transition-state theory on rev-vdW-DF2//r²SCAN+rVV10 predicts that the reaction NH2* + H2O2 → OOH* + NH3 (surface group's replacement) on AlN(101̄0) passivated with one NH₂ group per top-layer Al and one H atom per top-layer N (simulation cell of area 0.93 nm²) (remark: not checked against measurements; other bonds change too) has a log_10 k(300 °C) for barrier crossing by the adsorbed reactant (k in s⁻¹) of 5.3 and a log_10 k(400 °C) for barrier crossing by the adsorbed reactant (k in s⁻¹) of 6.2.
rev-vdW-DF2 gives the band of the C-H stretch of CH3 bonded to N (the higher in wavenumber of 2 such; 2 modes per cell) at the reacting site after the step SiMe3(NMe2) → SiMe3* + NMe2* on bare Rh(111) (1.0 nm² cell) (remark: the product may have lower forms) an average length of the stretching bonds of 1.107 angstrom.
r²SCAN+rVV10 predicts that the ligand transfer Cl* + HI → I* + HCl, which hands I to a top Hf atom (originally bonded to 4 O and 3 Cl) on Cl-terminated m-HfO₂(1̄11) (9.2 Cl nm⁻²) (cell area 1.31 nm²) (remark: not checked against measurements; includes the strain of a crowded layer) has a pre-reaction adsorption energy, negative for a bound state of -0.26 eV and a reaction energy with the surface in its lowest-energy configuration found, separated reactants to separated products of 0.28 eV.
ωB97M-V//ωB97X-D3(BJ) predicts that the post-reaction complex of the ligand exchange WOF₄ + SiCl(CH₃)₃ → WOClF₃ + SiF(CH₃)₃ in the gas phase (singlet state) (remark: not checked against measurements) has a relative enthalpy at 298 K (vs. separated reactants) of -71.8 kJ/mol.
B2GP-PLYP-D3(BJ)//ωB97X-D3(BJ) predicts that the gas-phase ion-pair formation e⁻ + Hdmamp → CH3C(CH2)(CH3)OH⁻ + NMe2⁺ (rearranged) + e⁻ (parent molecule: 1-dimethylamino-2-methyl-2-propanol) (remark: not checked against measurements) has a thermochemical onset at 0 K of 8.46 eV.
harmonic transition-state theory on rev-vdW-DF2 predicts that cyclo[CCCHCHCHCH](ads) → CCHCHCHCHC(ads) on the Si-terminated (110) surface of Mo₅Si₃ (remark: this method missed its lab check on barriers) has a log10 k_fwd (s⁻¹) at 200 °C of -1.5, a log10 k_fwd (s⁻¹) at 300 °C of 1.1, a log10 k_fwd (s⁻¹) at 400 °C of 3.0 and a log10 k_b(300 °C) in s⁻¹, backward reaction of 6.6.
HISS gives the N dopant at the O site of amorphous In-Ga-O with cation ratio In:Ga = 1:5 (mean across sites) (remark: a learned potential made the glass; not checked against measurements, and a related check on crystals missed; the sites that gave a value needn't be typical) an energy of the oxygen vacancy filling reaction with half a molecule of N₂ (defect charge +2 unfilled and -1 filled, Fermi level at the conduction band minimum, negative if favoured) of -2.69 eV.
RPBE//rev-vdW-DF2 gives the reaction Hacac* → acac* + H* on Al-terminated Ni2Al3(10-11) (Hacac: acetylacetone (enol), acac: acetylacetonate) (remark: not checked against measurements) a ΔE_r (each adsorbed species calculated separately) of -0.62 eV.
r²SCAN+rVV10 gives the band of the O-H stretch of weakly hydrogen-bonded OH bonded to Ga (one mode per cell) at the reacting site before the step O-H* + O-AlMe2* → (O)2AlMe* + CH4 (earlier: AlMe3 monomer binds at O-H and loses Me as CH4) on amorphous InGaZnO₄ with 6.9 OH/nm² (simulation cell of 1.2 nm²) (remark: not checked against measurements; one small patch, and a learned potential made the glass; noisy force constants) an infrared band strength per cell for out-of-plane polarisation of 17 km/mol.
r²SCAN gives an O atom (neighbours Ga at 1.95 Å (which has 5 O), In at 2.09 Å (4 O), In at 2.32 Å (5 O), In at 2.39 Å (6 O); 2.66 Å from the defect) at an O vacancy holding one H (charge +1; as H on metal; the missing O was bonded to 2 In and 2 Ga; nearest metals Ga at 1.9 Å, Ga at 2.2 Å, In at 2.4 Å, In at 2.4 Å and Zn at 3.5 Å) in amorphous In-Ga-Zn oxide (In:Ga:Zn = 2:3:1) (remark: such values missed their lab check; a learned potential made the glass) a C_Q(¹⁷O) of -1.69 MHz and an electric field gradient asymmetry parameter of 0.68.
LDA on r²SCAN+rVV10 geometries predicts that an unsupported (100) nanosheet comprising 6 cationic layers of orthorhombic Pca21-HfO₂ (P along c, 1×2 supercell, clean faces, 1 Si_Hf per 51 Å² cell, dopants in the subsurface cation layer) (remark: the same calculation in r2SCAN+rVV10 missed its lab check; the doped film is only metastable; includes the doped film's leaving its phase with the dopants in the middle) has a segregation energy relative to the film center (negative = favorable) of 0.250 eV per Si.
r²SCAN on HSE06 geometries gives Co on the Sn site (Co(Sn)) in cassiterite (tin dioxide) (charge -1, spin 2, about D2h symmetry, nucleus: Co with 6 O at 2.01 to 2.04 Å, part of the defect and with the most spin) (remark: not checked against measurements) a C_Q(⁵⁹Co) of 192 MHz.
B3LYP-D4/C-PCM gives the transition state in the aqueous cleavage of the Sn-O bond of Sn(CH3)(OH)2-OSn(OH)2CH3 (a cluster model of a tin-oxo resist) by water (helped by NH3) (3 further explicit waters, etchant at 1 mol/L, hydrolysis; at this point: Sn-O breaks) a tin–oxygen separation along the bond to the leaving group of 2.698 angstrom and a magnitude of the imaginary vibrational frequency of 74 cm⁻¹.
ωB97M-V/SMD//B3LYP-D4 gives the third transition state (TS3) on the pathway in which H₂F₃⁻ attacks Si(OH)F₂-OSi(OH)₃ (a cluster representing SiO₂) in water and cleaves its Si–O bond (3 further explicit waters, etchant at 1 mol/L, associative path; at this point: Si-F forms and H transfer) a Wiberg bond index of the Si–O bond to the leaving group of 0.67, an IAO partial charge of the central Si of 2.02 e, an intrinsic atomic orbital (IAO) charge of the departing oxygen of -1.03 e and a forming-bond Si–F Wiberg index of 0.08.
HSE06 gives the Mo-P pair (Mo(W)–P(Se)) in 2H-tungsten diselenide (2H polytype, at the measured lattice, charge -1, Cs symmetry, local vibrational mode: the 3rd highest of 4) an ω_harm of 346 cm⁻¹.
GGA-PBEsol gives Ir₇₂Ta₁₈N₁₀ in the amorphous state (melt-quench model) (remark: a learned potential made the glass) a DOS at E_F of 0.78 states/(eV atom).